First-principles data

Task: estimate the LDA (VWN) result for ZrPtSe₄ in P3̄m1 (+1.6% (0001) biaxial strain).
Answer: average DOS within approximately ±0.2 eV of the Fermi level 0.183 states/eV per atom

Q: What does BLYP give for FeCo₃ in Cmmm (+2.25% [001] uniaxial strain)?
A: The average DOS within approximately ±0.2 eV of the Fermi level is 1.108 states/eV per atom, the average Fermi velocity is 2.872 10⁵ m/s, the spin polarization near the Fermi level is -72.98 %, the maximum site-projected spin moment is 2.580 μB, the total energy per atom referenced to zero strain is 2.842 meV/atom and the uniaxial stress σ (positive in tension) is 3.107 GPa.

Task: estimate the LDA result for B₂NP in P3̄m1.
Answer: average DOS within approximately ±0.2 eV of the Fermi level 0.094 states/eV per atom

Q: What does PBEsol give for Cu₂CdSnO₄ in P3̄m1 (-2% [11̄00] uniaxial strain) (remark: doubtful)?
A: The average DOS within approximately ±0.2 eV of the Fermi level is 0.421 states/eV per atom and the total energy per atom referenced to zero strain is 1.737 meV/atom.

Task: estimate the r2SCAN result for TiOHCl in Pmm2.
Answer: average DOS within approximately ±0.2 eV of the Fermi level 0.134 states/eV per atom, spin polarization near the Fermi level 41.56 % and maximum site-projected spin moment 1.577 μB

Task: estimate the PBE result for a free-standing 2D crystal of NbMoS₃Se (+0.75% uniaxial strain along the shortest lattice vector).
Answer: average DOS within approximately ±0.2 eV of the Fermi level 0.460 states/eV per atom, total energy per atom referenced to zero strain 0.571 meV/atom and uniaxial membrane stress (negative in compression) 0.757 N/m

Task: estimate the r²SCAN+rVV10 result for Pb2ZrNbO6 in Pmm2.
Answer: average DOS within approximately ±0.2 eV of the Fermi level 0.269 states/eV per atom

Q: What does PBEsol give for IrO2 in P42/mnm (-2% uniaxial strain along [001])?
A: The average DOS within approximately ±0.2 eV of the Fermi level is 0.470 states/eV per atom, the total energy per atom referenced to zero strain is 6.642 meV/atom and the uniaxial stress σ (positive in tension) is -9.886 GPa.

Task: estimate the PBE result for GdYBi2 in R-3m (on the lattice of GdYSb2) (remark: doubtful: the average over energy may be far from the value at the Fermi level itself, and can even change the other way).
Answer: average DOS within approximately ±0.2 eV of the Fermi level 0.180 states/eV per atom, average Fermi velocity 5.341 10⁵ m/s and spin polarization near the Fermi level -7.41 %

Task: estimate the PBEsol result for PtPdNi₂ in C2/m (under uniaxial strain of +2% in the [100] direction, other dimensions fixed).
Answer: average DOS within approximately ±0.2 eV of the Fermi level 1.551 states/eV per atom, average Fermi velocity 2.541 10⁵ m/s, spin polarization near the Fermi level -69.72 %, maximum site-projected spin moment 0.791 μB, total energy per atom referenced to zero strain 5.888 meV/atom and uniaxial stress σ (positive in tension) 7.122 GPa

Q: What does WC give for L12 VPt₃ (-1.5% biaxial strain in (111), no Poisson relaxation)?
A: The average DOS within approximately ±0.2 eV of the Fermi level is 1.080 states/eV per atom, the spin polarization near the Fermi level is 72.35 % and the maximum site-projected spin moment is 1.394 μB.
Experiment gives unstrained VPt3 (phase not stated) an ordered moment of 1 μB (for V, 1.7 K, atomically ordered).

Task: estimate the AM05 result for ThAl in Cmcm.
Answer: average DOS within approximately ±0.2 eV of the Fermi level 1.015 states/eV per atom and average Fermi velocity 3.512 10⁵ m/s

Q: What does PBE give for Ag4CuNiSn2 in Pm (-2.4% biaxial strain in the (010) plane)?
A: The average DOS within approximately ±0.2 eV of the Fermi level is 0.376 states/eV per atom.

Q: What does r²SCAN+rVV10 give for AgIn in P6̄m2 (+1.5% (0001) biaxial strain)?
A: The average DOS within approximately ±0.2 eV of the Fermi level is 0.280 states/eV per atom, the average Fermi velocity is 11.81 10⁵ m/s and the mean in-plane stress σ∥ (positive = tensile) is 1.640 GPa.

Q: What does PBEsol give for Nb₂Cu in P4/mmm (keeping the Ga₂Cu lattice)?
A: The average DOS within approximately ±0.2 eV of the Fermi level is 0.684 states/eV per atom, the average Fermi velocity is 4.577 10⁵ m/s, the Voigt–Reuss–Hill shear modulus is 39.95 GPa, the E_VRH is 113.1 GPa, the elastic stiffness c11 is 291.4 GPa and the elastic stiffness c12 is 165.0 GPa.

Task: estimate the PBE result for MnVO2S2 in Pm.
Answer: average DOS within approximately ±0.2 eV of the Fermi level 0.486 states/eV per atom, spin polarization near the Fermi level 9.52 % and maximum site-projected spin moment 2.519 μB

Q: What does PW91 give for Ag in Fm-3m?
A: The average DOS within approximately ±0.2 eV of the Fermi level is 0.262 states/eV per atom and the average Fermi velocity is 14.26 10⁵ m/s.

Task: estimate the PBE result for W in Im-3m (-1.5% biaxial strain in the (001) plane).
Answer: average DOS within approximately ±0.2 eV of the Fermi level 0.455 states/eV per atom, average Fermi velocity 8.168 10⁵ m/s, total energy per atom referenced to zero strain 12.56 meV/atom and mean in-plane stress σ∥ (positive = tensile) -8.715 GPa

Task: estimate the r2SCAN result for Ag₃Cu₃Sn₂ in Pm (+1.5% biaxial strain in (001), no Poisson relaxation).
Answer: average DOS within approximately ±0.2 eV of the Fermi level 0.231 states/eV per atom

Task: estimate the PBE result for CsCl-type CoSi.
Answer: average DOS within approximately ±0.2 eV of the Fermi level 0.809 states/eV per atom, average Fermi velocity 2.508 10⁵ m/s, spin polarization near the Fermi level -58.10 %, elastic stiffness c11 193.6 GPa, elastic stiffness c12 206.2 GPa and elastic stiffness c44 67.75 GPa

Task: estimate the r²SCAN+rVV10 result for MoReC₂Te₂ in P2/m (keeping the MoReC₂Se₂ lattice).
Answer: average DOS within approximately ±0.2 eV of the Fermi level 0.315 states/eV per atom

Q: What does PBE give for WReO₆ in P4/mmm (-3% (110) biaxial strain)?
A: The average DOS within approximately ±0.2 eV of the Fermi level is 0.160 states/eV per atom and the mean in-plane stress σ∥ (positive = tensile) is -14.64 GPa.

Q: What does r²SCAN+D3(BJ)-ATM give for RuSe₂ in P3̄m1?
A: The average DOS within approximately ±0.2 eV of the Fermi level is 1.205 states/eV per atom, the average Fermi velocity is 2.897 10⁵ m/s, the Voigt–Reuss–Hill shear modulus is 19.01 GPa, the E_VRH is 51.77 GPa, the energy difference ΔE vs. the pyrite-type (Pa-3) polymorph is 340.0 meV/atom and the VRH Poisson's ratio is 0.361.

Task: estimate the PBEsol result for MnCoNi in P3m1 (+1.5% biaxial strain in the (0001) plane).
Answer: average DOS within approximately ±0.2 eV of the Fermi level 1.501 states/eV per atom, average Fermi velocity 2.576 10⁵ m/s, spin polarization near the Fermi level 3.51 %, maximum site-projected spin moment 0.881 μB and mean in-plane stress σ∥ (positive = tensile) 8.041 GPa